Relaxed structures from a DFT study of the N-terminated rock-salt TaN(111) / fcc Al(111) junction

They can include metastable forms and reference structures, such as a clean host or a free molecule. Learned potentials proposed many of the starting structures, and made any amorphous part.

The stack (Al77N52Ta52), relaxed in r2SCAN under constraints:
181
Lattice="11.2539 0 0 -5.627 9.7462 0 0 0 34" pbc="T T F"
Ta 1.731 0.5 6.5
Ta 9.955 1.25 6.5
Ta 6.925 1.999 6.5
Ta 3.896 2.749 6.5
Ta 0.866 3.499 6.5
Ta -2.164 4.248 6.5
Ta 6.06 4.998 6.5
Ta 3.03 5.748 6.5
Ta 0 6.497 6.5
Ta -3.03 7.247 6.5
Ta 5.194 7.997 6.5
Ta 2.164 8.747 6.5
Ta -0.866 9.496 6.5
N 6.493 0.25 7.762
N 3.463 1 7.762
N 0.433 1.749 7.762
N 8.657 2.499 7.762
N 5.627 3.249 7.762
N 2.597 3.998 7.762
N -0.433 4.748 7.762
N 7.791 5.498 7.762
N 4.761 6.248 7.762
N 1.731 6.997 7.762
N -1.299 7.747 7.762
N -4.328 8.497 7.762
N 3.896 9.246 7.762
Ta 0 0 9.024
Ta 8.224 0.75 9.024
Ta 5.194 1.499 9.024
Ta 2.164 2.249 9.024
Ta -0.866 2.999 9.024
Ta 7.358 3.749 9.024
Ta 4.328 4.498 9.024
Ta 1.299 5.248 9.024
Ta -1.731 5.998 9.024
Ta 6.493 6.747 9.024
Ta 3.463 7.497 9.024
Ta 0.433 8.247 9.024
Ta -2.597 8.996 9.024
N 1.667 0.324 10.305
N 10.086 1.294 10.257
N 6.809 2.139 10.316
N 4.111 2.81 10.314
N 0.758 3.601 10.272
N -2.21 4.112 10.285
N 6.083 4.841 10.329
N 2.915 5.775 10.337
N 0.195 6.536 10.304
N -3.188 7.42 10.315
N 5.254 8.112 10.332
N 2.124 8.528 10.314
N -0.882 9.496 10.292
Ta 4.787 6.254 11.3
Ta 6.593 0.268 11.372
Ta 3.365 1.092 11.384
Ta 0.605 1.821 11.44
Ta 2.57 3.866 11.391
Ta -0.588 4.882 11.436
Ta 7.874 5.56 11.377
Ta -1.328 7.623 11.378
Ta 3.776 9.372 11.406
Ta 8.635 2.306 11.459
Ta 5.627 3.257 11.85
Ta 1.737 6.985 11.838
Ta -4.367 8.496 11.831
N 5.168 1.413 12.75
N -0.876 3.003 12.709
N 1.263 5.154 12.75
N 0.358 8.3 12.744
N -2.535 9.023 12.737
N 11.176 0.08 12.758
N 7.438 3.768 12.762
N 4.247 4.562 12.765
N -1.79 6.023 12.833
N 6.47 6.64 12.773
N 3.547 7.535 12.76
N 8.174 0.703 12.861
N 2.195 2.263 12.851
Ta 0.841 3.501 14.15
Ta 5.201 7.994 14.15
Ta -0.884 9.494 14.143
Ta 1.727 0.519 14.164
Ta 9.938 1.258 14.152
Ta 6.915 1.975 14.181
Ta 3.866 2.748 14.179
Ta -2.171 4.24 14.15
Ta 6.04 4.984 14.167
Ta 3.02 5.764 14.154
Ta -0.031 6.498 14.151
Ta -3.033 7.236 14.165
Ta 2.157 8.753 14.184
N 5.157 1.491 15.342
N -0.884 2.999 15.316
N 7.328 3.719 15.338
N 4.316 4.499 15.339
N 1.276 5.28 15.319
N -1.76 5.97 15.348
N 6.492 6.742 15.337
N 3.465 7.502 15.341
N 0.418 8.248 15.328
N -2.613 8.989 15.324
N -5.615 9.745 15.324
N 8.239 0.738 15.369
N 2.121 2.281 15.363
Al 0.189 0.096 17.16
Al 8.456 0.62 17.192
Al 4.877 1.522 17.165
Al 1.981 2.558 17.184
Al -0.94 3 17.16
Al 7.308 3.433 17.163
Al 4.001 4.647 17.154
Al 1.134 5.424 17.156
Al -1.777 5.847 17.186
Al 6.663 6.48 17.161
Al 3.875 7.593 17.151
Al 0.432 8.375 17.163
Al -2.611 8.816 17.16
Al -1.04 9.432 19.326
Al 0.354 2.049 19.369
Al 3.262 2.074 19.45
Al 6.075 2.18 19.418
Al 8.792 2.176 19.373
Al -1.012 4.536 19.432
Al 0.308 6.902 19.389
Al -2.532 7.073 19.424
Al -3.927 9.436 19.416
Al 1.704 9.368 19.399
Al 4.44 9.398 19.414
Al 1.826 4.422 19.504
Al 7.402 4.696 19.458
Al 3.064 6.878 19.527
Al 5.845 7.049 19.563
Al 4.639 4.534 19.659
Al 1.754 1.277 21.747
Al 7.385 1.293 21.736
Al 10.181 1.296 21.737
Al 4.587 1.271 21.762
Al 0.352 3.7 21.764
Al 3.171 3.692 21.819
Al 6.021 3.719 21.807
Al 8.805 3.744 21.75
Al 1.726 6.144 21.792
Al -1.063 6.168 21.759
Al 4.549 6.176 21.835
Al 7.383 6.189 21.795
Al -2.464 8.61 21.766
Al 0.334 8.592 21.752
Al 3.132 8.603 21.767
Al 5.957 8.628 21.784
Al 0.348 0.475 24.067
Al 3.162 0.475 24.067
Al 5.975 0.475 24.067
Al 8.789 0.475 24.067
Al -1.058 2.911 24.067
Al 1.755 2.911 24.067
Al 4.569 2.911 24.067
Al 7.382 2.911 24.067
Al -2.465 5.348 24.067
Al 0.348 5.348 24.067
Al 3.162 5.348 24.067
Al 5.975 5.348 24.067
Al -3.872 7.784 24.067
Al -1.058 7.784 24.067
Al 1.755 7.784 24.067
Al 4.569 7.784 24.067
Al 0.348 2.099 26.38
Al 3.162 2.099 26.38
Al 5.975 2.099 26.38
Al 8.789 2.099 26.38
Al -1.058 4.535 26.38
Al 1.755 4.535 26.38
Al 4.569 4.535 26.38
Al 7.382 4.535 26.38
Al -2.465 6.972 26.38
Al 0.348 6.972 26.38
Al 3.162 6.972 26.38
Al 5.975 6.972 26.38
Al -3.872 9.409 26.38
Al -1.058 9.409 26.38
Al 1.755 9.409 26.38
Al 4.569 9.409 26.38

The stack (Al77N52Ta52), relaxed in r2SCAN under constraints:
181
Lattice="11.2539 0 0 -5.627 9.7462 0 0 0 34" pbc="T T F"
Ta 1.731 0.5 6.5
Ta 9.955 1.25 6.5
Ta 6.925 1.999 6.5
Ta 3.896 2.749 6.5
Ta 0.866 3.499 6.5
Ta -2.164 4.248 6.5
Ta 6.06 4.998 6.5
Ta 3.03 5.748 6.5
Ta 0 6.497 6.5
Ta -3.03 7.247 6.5
Ta 5.194 7.997 6.5
Ta 2.164 8.747 6.5
Ta -0.866 9.496 6.5
N 6.493 0.25 7.762
N 3.463 1 7.762
N 0.433 1.749 7.762
N 8.657 2.499 7.762
N 5.627 3.249 7.762
N 2.597 3.998 7.762
N -0.433 4.748 7.762
N 7.791 5.498 7.762
N 4.761 6.248 7.762
N 1.731 6.997 7.762
N -1.299 7.747 7.762
N -4.328 8.497 7.762
N 3.896 9.246 7.762
Ta 0 0 9.024
Ta 8.224 0.75 9.024
Ta 5.194 1.499 9.024
Ta 2.164 2.249 9.024
Ta -0.866 2.999 9.024
Ta 7.358 3.749 9.024
Ta 4.328 4.498 9.024
Ta 1.299 5.248 9.024
Ta -1.731 5.998 9.024
Ta 6.493 6.747 9.024
Ta 3.463 7.497 9.024
Ta 0.433 8.247 9.024
Ta -2.597 8.996 9.024
N 1.64 0.288 10.308
N 9.946 1.13 10.313
N 4.12 2.776 10.311
N 0.726 3.678 10.309
N -1.94 4.375 10.29
N 6.048 4.727 10.298
N 2.942 5.816 10.318
N -3.238 7.37 10.277
N -0.754 9.545 10.315
N 6.832 1.844 10.359
N 0.191 6.496 10.359
N 5.095 8.158 10.352
N 2.163 8.751 10.387
Ta 3.356 1.042 11.338
Ta 0.528 1.815 11.343
Ta 8.662 2.616 11.287
Ta 2.605 3.881 11.342
Ta 4.879 6.19 11.294
Ta -1.399 7.688 11.287
Ta 7.784 5.495 11.35
Ta -4.498 8.429 11.739
Ta 5.752 3.118 11.768
Ta -0.39 4.923 11.754
Ta 6.644 0.163 11.927
Ta 1.745 7.171 11.931
Ta 3.744 9.151 11.935
N 8.389 1.101 12.684
N -0.833 3.041 12.718
N 4.347 4.44 12.717
N 3.705 7.172 12.697
N 0.051 8.206 12.681
N -2.653 8.999 12.712
N -0.003 0.163 12.759
N 5.03 1.389 12.758
N 2.159 2.249 12.773
N 7.497 3.812 12.779
N 1.46 5.168 12.766
N -1.864 6.073 12.775
N 6.495 6.581 12.792
Ta 10.013 1.311 14.138
Ta 6.925 1.998 14.128
Ta 3.075 5.662 14.148
Ta -0.018 6.492 14.124
Ta 5.237 7.969 14.136
Ta -0.961 9.495 14.135
Ta 1.717 0.527 14.154
Ta 3.865 2.714 14.154
Ta 0.886 3.504 14.158
Ta -2.149 4.282 14.156
Ta 6.093 4.944 14.158
Ta -3.067 7.231 14.153
Ta 2.183 8.724 14.867
N 8.299 0.865 15.333
N 5.201 1.443 15.312
N -0.866 3.059 15.327
N 7.381 3.715 15.336
N 4.372 4.441 15.319
N 1.319 5.313 15.326
N -1.74 6.007 15.328
N 6.512 6.695 15.344
N 3.591 7.363 15.347
N 0.289 8.243 15.335
N -2.664 8.973 15.324
N 5.601 9.741 15.322
N 2.137 2.256 15.364
Al 4.402 4.21 17.149
Al 0.03 0.182 17.166
Al 8.27 0.598 17.214
Al 4.974 1.379 17.154
Al 1.906 2.574 17.174
Al -1.026 3.104 17.168
Al 7.22 3.455 17.172
Al 1.409 5.561 17.169
Al -1.613 6.044 17.173
Al 6.626 6.439 17.175
Al 3.75 7.579 17.211
Al 0.468 8.364 17.217
Al -2.745 8.899 17.164
Al 0.077 2.085 19.381
Al 8.49 2.23 19.367
Al -1.388 4.59 19.438
Al -0.023 6.958 19.423
Al -2.839 7.086 19.356
Al -4.177 9.472 19.411
Al -1.305 9.486 19.366
Al 4.168 9.458 19.396
Al 2.969 2.128 19.52
Al 5.73 2.286 19.521
Al 1.438 4.463 19.539
Al 7.03 4.729 19.492
Al 2.698 6.975 19.511
Al 5.529 7.099 19.477
Al 1.401 9.519 19.512
Al 4.215 4.658 19.696
Al 9.866 1.361 21.737
Al 1.43 1.342 21.766
Al 4.266 1.339 21.8
Al 7.078 1.385 21.785
Al 0.01 3.773 21.782
Al 2.824 3.766 21.846
Al 5.674 3.815 21.838
Al 8.472 3.807 21.767
Al -1.4 6.232 21.778
Al 1.402 6.218 21.813
Al 4.223 6.273 21.837
Al 7.055 6.265 21.791
Al -2.782 8.667 21.759
Al 0.01 8.657 21.773
Al 2.822 8.676 21.781
Al 5.641 8.683 21.767
Al 0.026 0.547 24.079
Al 2.84 0.547 24.079
Al 5.653 0.547 24.079
Al 8.467 0.547 24.079
Al -1.38 2.983 24.079
Al 1.433 2.983 24.079
Al 4.247 2.983 24.079
Al 7.06 2.983 24.079
Al -2.787 5.42 24.079
Al 0.026 5.42 24.079
Al 2.84 5.42 24.079
Al 5.653 5.42 24.079
Al -4.194 7.856 24.079
Al -1.38 7.856 24.079
Al 1.433 7.856 24.079
Al 4.247 7.856 24.079
Al 0.026 2.171 26.392
Al 2.84 2.171 26.392
Al 5.653 2.171 26.392
Al 8.467 2.171 26.392
Al -1.38 4.607 26.392
Al 1.433 4.607 26.392
Al 4.247 4.607 26.392
Al 7.06 4.607 26.392
Al -2.787 7.044 26.392
Al 0.026 7.044 26.392
Al 2.84 7.044 26.392
Al 5.653 7.044 26.392
Al -4.194 9.481 26.392
Al -1.38 9.481 26.392
Al 1.433 9.481 26.392
Al 4.247 9.481 26.392

The stack (Al76N52Ta52), relaxed in r2SCAN under constraints:
180
Lattice="11.2539 0 0 -5.627 9.7462 0 0 0 34" pbc="T T F"
Ta 1.731 0.5 6.5
Ta 9.955 1.25 6.5
Ta 6.925 1.999 6.5
Ta 3.896 2.749 6.5
Ta 0.866 3.499 6.5
Ta -2.164 4.248 6.5
Ta 6.06 4.998 6.5
Ta 3.03 5.748 6.5
Ta 0 6.497 6.5
Ta -3.03 7.247 6.5
Ta 5.194 7.997 6.5
Ta 2.164 8.747 6.5
Ta -0.866 9.496 6.5
N 6.493 0.25 7.762
N 3.463 1 7.762
N 0.433 1.749 7.762
N 8.657 2.499 7.762
N 5.627 3.249 7.762
N 2.597 3.998 7.762
N -0.433 4.748 7.762
N 7.791 5.498 7.762
N 4.761 6.248 7.762
N 1.731 6.997 7.762
N -1.299 7.747 7.762
N -4.328 8.497 7.762
N 3.896 9.246 7.762
Ta 0 0 9.024
Ta 8.224 0.75 9.024
Ta 5.194 1.499 9.024
Ta 2.164 2.249 9.024
Ta -0.866 2.999 9.024
Ta 7.358 3.749 9.024
Ta 4.328 4.498 9.024
Ta 1.299 5.248 9.024
Ta -1.731 5.998 9.024
Ta 6.493 6.747 9.024
Ta 3.463 7.497 9.024
Ta 0.433 8.247 9.024
Ta -2.597 8.996 9.024
N 1.641 0.618 10.3
N 9.942 1.125 10.254
N 7.001 1.893 10.317
N 3.744 2.839 10.324
N 1.036 3.514 10.312
N -2.341 4.405 10.328
N 6.115 5.069 10.348
N 2.986 5.54 10.306
N -0.015 6.537 10.289
N -3.094 7.05 10.301
N 5.334 8.049 10.268
N 2.035 8.903 10.318
N -0.657 9.525 10.298
Ta 5.616 3.193 11.326
Ta 3.503 0.946 11.38
Ta 8.825 2.547 11.395
Ta -0.46 4.674 11.351
Ta 4.652 6.368 11.394
Ta 1.842 7.037 11.366
Ta -1.417 7.849 11.404
Ta -4.131 8.563 11.426
Ta 3.868 9.081 11.434
Ta 0.275 1.86 11.494
Ta 6.466 0.328 11.815
Ta 2.602 4.015 11.832
Ta 7.763 5.509 11.851
N -0.006 0.022 12.715
N 8.301 0.794 12.749
N 1.239 5.363 12.729
N -1.656 6.028 12.748
N 6.408 6.847 12.746
N 0.413 8.208 12.732
N 5.067 1.601 12.823
N 2.15 2.181 12.757
N -0.924 3.099 12.842
N 7.354 3.673 12.764
N 4.404 4.521 12.768
N 3.432 7.486 12.836
N -2.574 9.07 12.84
Ta 0.852 3.563 14.086
Ta 6.059 5.016 14.141
Ta -0.003 6.536 14.146
Ta -3.041 7.291 14.146
Ta 5.178 8.031 14.139
Ta 2.164 8.769 14.148
Ta 1.702 0.533 14.17
Ta 9.952 1.297 14.154
Ta 6.911 2.025 14.156
Ta 3.839 2.761 14.23
Ta -2.121 4.26 14.23
Ta 3.04 5.784 14.165
Ta -0.902 9.523 14.183
N 11.226 0.043 15.325
N 8.205 0.786 15.316
N 7.363 3.788 15.334
N 4.314 4.5 15.347
N 1.315 5.295 15.322
N -1.732 6.048 15.329
N 6.479 6.762 15.303
N 3.475 7.535 15.337
N 0.422 8.274 15.319
N 5.186 1.505 15.366
N 2.017 2.318 15.379
N -0.772 3.003 15.383
N -2.654 9.049 15.363
Al 0.613 2.648 16.678
Al 8.073 0.752 17.148
Al 1.743 5.421 17.12
Al 5.109 1.184 17.173
Al 7.543 3.875 17.163
Al 4.621 4.329 17.159
Al -1.91 6.223 17.152
Al 6.417 6.687 17.152
Al 3.509 7.608 17.177
Al 0.527 8.179 17.153
Al -2.985 8.947 17.174
Al 5.373 9.654 17.156
Al -0.591 2.207 19.137
Al 7.822 2.333 19.334
Al -2.065 4.692 19.316
Al 0.654 4.663 19.348
Al 3.711 0.023 19.395
Al 2.191 2.363 19.396
Al 4.968 2.52 19.389
Al 3.456 4.858 19.421
Al 6.341 4.871 19.386
Al -3.381 7.231 19.407
Al -0.651 7.198 19.351
Al 2.083 7.206 19.404
Al 5.007 7.259 19.414
Al 3.634 9.598 19.372
Al 0.815 9.712 19.366
Al -4.684 9.637 19.458
Al 7.824 0.745 21.705
Al 10.632 0.746 21.684
Al 2.223 0.753 21.734
Al 5.028 0.761 21.714
Al 0.756 3.152 21.679
Al 3.576 3.196 21.717
Al 6.409 3.19 21.699
Al 9.227 3.154 21.667
Al -0.632 5.594 21.69
Al 2.155 5.619 21.73
Al 4.985 5.627 21.719
Al 7.818 5.602 21.702
Al -2.011 8.052 21.715
Al 0.777 8.052 21.723
Al 3.593 8.055 21.729
Al 6.421 8.052 21.734
Al 0.775 1.557 24.008
Al 3.588 1.557 24.008
Al 6.402 1.557 24.008
Al 9.215 1.557 24.008
Al -0.632 3.994 24.008
Al 2.182 3.994 24.008
Al 4.995 3.994 24.008
Al 7.808 3.994 24.008
Al -2.039 6.43 24.008
Al 0.775 6.43 24.008
Al 3.588 6.43 24.008
Al 6.402 6.43 24.008
Al -3.445 8.867 24.008
Al -0.632 8.867 24.008
Al 2.182 8.867 24.008
Al 4.995 8.867 24.008
Al -0.632 2.369 26.321
Al 2.182 2.369 26.321
Al 4.995 2.369 26.321
Al 7.808 2.369 26.321
Al -2.039 4.806 26.321
Al 0.775 4.806 26.321
Al 3.588 4.806 26.321
Al 6.402 4.806 26.321
Al -3.445 7.242 26.321
Al -0.632 7.242 26.321
Al 2.182 7.242 26.321
Al 4.995 7.242 26.321
Al -4.852 9.679 26.321
Al -2.039 9.679 26.321
Al 0.775 9.679 26.321
Al 3.588 9.679 26.321

The stack (Al74N52Ta52), relaxed in r2SCAN under constraints:
178
Lattice="11.2539 0 0 -5.627 9.7462 0 0 0 34" pbc="T T F"
Ta 1.731 0.5 6.5
Ta 9.955 1.25 6.5
Ta 6.925 1.999 6.5
Ta 3.896 2.749 6.5
Ta 0.866 3.499 6.5
Ta -2.164 4.248 6.5
Ta 6.06 4.998 6.5
Ta 3.03 5.748 6.5
Ta 0 6.497 6.5
Ta -3.03 7.247 6.5
Ta 5.194 7.997 6.5
Ta 2.164 8.747 6.5
Ta -0.866 9.496 6.5
N 6.493 0.25 7.762
N 3.463 1 7.762
N 0.433 1.749 7.762
N 8.657 2.499 7.762
N 5.627 3.249 7.762
N 2.597 3.998 7.762
N -0.433 4.748 7.762
N 7.791 5.498 7.762
N 4.761 6.248 7.762
N 1.731 6.997 7.762
N -1.299 7.747 7.762
N -4.328 8.497 7.762
N 3.896 9.246 7.762
Ta 0 0 9.024
Ta 8.224 0.75 9.024
Ta 5.194 1.499 9.024
Ta 2.164 2.249 9.024
Ta -0.866 2.999 9.024
Ta 7.358 3.749 9.024
Ta 4.328 4.498 9.024
Ta 1.299 5.248 9.024
Ta -1.731 5.998 9.024
Ta 6.493 6.747 9.024
Ta 3.463 7.497 9.024
Ta 0.433 8.247 9.024
Ta -2.597 8.996 9.024
N 1.834 0.591 10.315
N 9.883 0.997 10.338
N 6.909 1.98 10.288
N 3.837 2.603 10.301
N 1.025 3.539 10.275
N -2.289 4.396 10.314
N 6.287 5.075 10.325
N 2.935 5.821 10.252
N -0.029 6.378 10.258
N -2.963 7.139 10.342
N 5.05 7.993 10.342
N 2.34 8.782 10.313
N -1.022 9.639 10.291
Ta -4.341 8.498 11.282
Ta 6.455 0.124 11.405
Ta 0.331 1.812 11.353
Ta 8.762 2.527 11.354
Ta 5.564 3.339 11.389
Ta -0.452 4.585 11.421
Ta 4.723 6.079 11.422
Ta -1.134 7.796 11.426
Ta 2.794 4.082 11.495
Ta 1.593 7.101 11.452
Ta 3.473 0.998 11.813
Ta 7.833 5.517 11.853
Ta 3.886 9.216 11.877
N 2.131 2.271 12.704
N 1.316 5.288 12.695
N 6.42 6.797 12.748
N -2.646 8.911 12.732
N 0.085 0.05 12.76
N 8.158 0.79 12.767
N 5.282 1.541 12.759
N -0.939 2.932 12.789
N 7.371 3.664 12.751
N -1.576 6.019 12.771
N 3.433 7.362 12.788
N 4.381 4.445 12.897
N 0.465 8.238 12.886
Ta 0.86 3.502 13.946
Ta -3.027 7.247 14.119
Ta 5.199 7.983 14.137
Ta -0.885 9.483 14.097
Ta 1.712 0.536 14.175
Ta 9.973 1.288 14.207
Ta 6.944 1.997 14.17
Ta -2.095 4.234 14.191
Ta 6.076 4.963 14.166
Ta 3.004 5.692 14.225
Ta 2.154 8.7 14.237
Ta 3.912 2.708 14.272
Ta 0.051 6.502 14.257
N 2.069 2.325 15.322
N -0.7 3.03 15.342
N 7.412 3.746 15.336
N 1.28 5.082 15.341
N -1.722 6.027 15.331
N 6.531 6.728 15.286
N -2.624 9.032 15.294
N 5.605 9.725 15.321
N 8.241 0.748 15.355
N 5.234 1.382 15.379
N 4.351 4.459 15.396
N 3.484 7.458 15.366
N 0.379 8.36 15.434
Al 0.907 3.474 16.501
Al 5.635 0.026 16.696
Al 7.69 3.992 17.141
Al -1.804 6.367 17.123
Al 6.59 6.724 17.139
Al -2.935 9.038 17.11
Al 5.463 9.461 17.136
Al 8.35 0.996 17.163
Al 4.814 4.428 17.162
Al 3.763 7.111 17.154
Al -0.25 2.65 19.109
Al 2.531 2.749 19.123
Al 1.027 5.09 19.12
Al 6.724 0.23 19.182
Al 3.993 0.287 19.166
Al 5.321 2.711 19.207
Al -0.352 7.504 19.172
Al 9.597 0.219 19.332
Al 1.222 0.295 19.292
Al 8.146 2.62 19.335
Al -1.763 4.976 19.315
Al 6.639 5.119 19.395
Al 3.785 5.228 19.385
Al -3.119 7.5 19.384
Al 2.411 7.573 19.357
Al 5.324 7.616 19.409
Al 1.077 3.496 21.526
Al 5.306 1.049 21.597
Al -0.302 1.084 21.617
Al 2.517 1.071 21.613
Al 8.109 1.053 21.634
Al -1.718 3.482 21.644
Al 3.878 3.483 21.587
Al 6.689 3.477 21.629
Al -0.321 5.925 21.577
Al -1.708 8.371 21.603
Al 1.066 8.381 21.634
Al -3.136 5.905 21.656
Al 2.449 5.931 21.651
Al 5.28 5.937 21.678
Al -4.519 8.386 21.659
Al 3.892 8.386 21.653
Al 1.078 1.878 23.93
Al 3.891 1.878 23.93
Al 6.704 1.878 23.93
Al 9.518 1.878 23.93
Al -0.329 4.315 23.93
Al 2.484 4.315 23.93
Al 5.298 4.315 23.93
Al 8.111 4.315 23.93
Al -1.736 6.752 23.93
Al 1.078 6.752 23.93
Al 3.891 6.752 23.93
Al 6.704 6.752 23.93
Al -3.143 9.188 23.93
Al -0.329 9.188 23.93
Al 2.484 9.188 23.93
Al 5.298 9.188 23.93
Al 1.078 0.254 26.243
Al 3.891 0.254 26.243
Al 6.704 0.254 26.243
Al 9.518 0.254 26.243
Al -0.329 2.691 26.243
Al 2.484 2.691 26.243
Al 5.298 2.691 26.243
Al 8.111 2.691 26.243
Al -1.736 5.127 26.243
Al 1.078 5.127 26.243
Al 3.891 5.127 26.243
Al 6.704 5.127 26.243
Al -3.143 7.564 26.243
Al -0.329 7.564 26.243
Al 2.484 7.564 26.243
Al 5.298 7.564 26.243

The stack (Al78N52Ta52), relaxed in r2SCAN under constraints:
182
Lattice="11.2539 0 0 -5.627 9.7462 0 0 0 34" pbc="T T F"
Ta 1.731 0.5 6.5
Ta 9.955 1.25 6.5
Ta 6.925 1.999 6.5
Ta 3.896 2.749 6.5
Ta 0.866 3.499 6.5
Ta -2.164 4.248 6.5
Ta 6.06 4.998 6.5
Ta 3.03 5.748 6.5
Ta 0 6.497 6.5
Ta -3.03 7.247 6.5
Ta 5.194 7.997 6.5
Ta 2.164 8.747 6.5
Ta -0.866 9.496 6.5
N 6.493 0.25 7.762
N 3.463 1 7.762
N 0.433 1.749 7.762
N 8.657 2.499 7.762
N 5.627 3.249 7.762
N 2.597 3.998 7.762
N -0.433 4.748 7.762
N 7.791 5.498 7.762
N 4.761 6.248 7.762
N 1.731 6.997 7.762
N -1.299 7.747 7.762
N -4.328 8.497 7.762
N 3.896 9.246 7.762
Ta 0 0 9.024
Ta 8.224 0.75 9.024
Ta 5.194 1.499 9.024
Ta 2.164 2.249 9.024
Ta -0.866 2.999 9.024
Ta 7.358 3.749 9.024
Ta 4.328 4.498 9.024
Ta 1.299 5.248 9.024
Ta -1.731 5.998 9.024
Ta 6.493 6.747 9.024
Ta 3.463 7.497 9.024
Ta 0.433 8.247 9.024
Ta -2.597 8.996 9.024
N 0.004 6.49 10.134
N 1.681 0.361 10.268
N 10.103 1.271 10.265
N 6.779 2.138 10.345
N 4.083 2.791 10.336
N 0.722 3.586 10.272
N -2.15 4.244 10.325
N 6.004 4.792 10.341
N 2.999 5.775 10.325
N -2.881 7.331 10.272
N 5.089 8.128 10.282
N 2.187 8.607 10.262
N -0.892 9.487 10.327
Ta 6.61 0.252 11.398
Ta 3.344 1.068 11.427
Ta 8.653 2.375 11.412
Ta 2.54 3.88 11.39
Ta 7.699 5.617 11.386
Ta 4.852 6.302 11.39
Ta 0.623 1.794 11.475
Ta -4.376 8.316 11.47
Ta 3.762 9.414 11.504
Ta -0.436 4.929 11.575
Ta 1.561 6.964 11.571
Ta -1.139 7.654 11.57
Ta 5.606 3.248 11.88
N 0.01 0.014 12.732
N -0.854 3.011 12.716
N 3.429 7.523 12.738
N -2.604 8.98 12.741
N 5.174 1.414 12.79
N 7.423 3.779 12.773
N 4.246 4.578 12.779
N 1.352 5.196 12.802
N -1.851 6.003 12.809
N 8.162 0.801 12.881
N 2.217 2.277 12.878
N 6.462 6.678 12.862
N 0.462 8.357 12.856
Ta 5.177 8.015 14.074
Ta 1.745 0.486 14.165
Ta 9.964 1.263 14.152
Ta 6.928 2.009 14.222
Ta 3.882 2.75 14.22
Ta 0.869 3.497 14.173
Ta -2.174 4.254 14.153
Ta 6.012 5.008 14.208
Ta 3.02 5.781 14.165
Ta -0.007 6.524 14.177
Ta -3.064 7.252 14.18
Ta 2.17 8.804 14.21
Ta -0.882 9.507 14.198
N -0.851 3.031 15.314
N 1.289 5.27 15.336
N -1.769 5.977 15.334
N 8.281 0.783 15.401
N 5.183 1.514 15.382
N 2.124 2.246 15.41
N 7.352 3.769 15.379
N 4.28 4.541 15.38
N 3.514 7.574 15.439
N 0.427 8.266 15.401
N -2.61 8.957 15.361
N 5.642 9.675 15.423
N 6.384 6.803 15.473
Al 5.2 8.019 16.728
Al 0.6 0.669 17.087
Al 4.015 5.03 17.15
Al 6.758 5.942 17.143
Al 2.614 7.703 17.124
Al -2.874 8.507 17.14
Al 8.846 0.777 17.161
Al 5.169 1.516 17.214
Al 2.38 2.727 17.186
Al -0.706 3.118 17.16
Al 7.624 3.352 17.17
Al 1.109 5.37 17.177
Al -1.726 5.813 17.176
Al -0.067 8.208 17.186
Al 0.878 2.309 19.405
Al 3.807 2.336 19.412
Al 6.597 2.288 19.401
Al 9.319 2.326 19.434
Al 2.414 4.676 19.43
Al 5.319 4.749 19.409
Al -0.439 4.754 19.408
Al 8.043 4.836 19.419
Al 1.021 7.121 19.425
Al 3.862 7.103 19.387
Al -1.799 7.271 19.433
Al 6.626 7.299 19.402
Al 2.311 9.524 19.407
Al -0.467 9.647 19.403
Al 5.081 9.598 19.367
Al -3.317 9.735 19.409
Al -0.459 1.496 21.726
Al 2.368 1.515 21.732
Al 5.191 1.505 21.74
Al 7.989 1.494 21.735
Al 0.965 3.933 21.732
Al 3.8 3.936 21.739
Al 6.609 3.944 21.728
Al -1.845 3.955 21.735
Al -3.243 6.407 21.731
Al -0.427 6.382 21.734
Al 2.4 6.365 21.732
Al 5.21 6.379 21.725
Al -4.669 8.833 21.726
Al -1.848 8.833 21.738
Al 0.969 8.807 21.737
Al 3.78 8.802 21.72
Al 0.975 0.694 24.024
Al 3.788 0.694 24.024
Al 6.602 0.694 24.024
Al 9.415 0.694 24.024
Al -0.432 3.13 24.024
Al 2.382 3.13 24.024
Al 5.195 3.13 24.024
Al 8.008 3.13 24.024
Al -1.839 5.567 24.024
Al 0.975 5.567 24.024
Al 3.788 5.567 24.024
Al 6.602 5.567 24.024
Al -3.245 8.003 24.024
Al -0.432 8.003 24.024
Al 2.382 8.003 24.024
Al 5.195 8.003 24.024
Al 0.975 2.318 26.337
Al 3.788 2.318 26.337
Al 6.602 2.318 26.337
Al 9.415 2.318 26.337
Al -0.432 4.754 26.337
Al 2.382 4.754 26.337
Al 5.195 4.754 26.337
Al 8.008 4.754 26.337
Al -1.839 7.191 26.337
Al 0.975 7.191 26.337
Al 3.788 7.191 26.337
Al 6.602 7.191 26.337
Al -3.245 9.628 26.337
Al -0.432 9.628 26.337
Al 2.382 9.628 26.337
Al 5.195 9.628 26.337
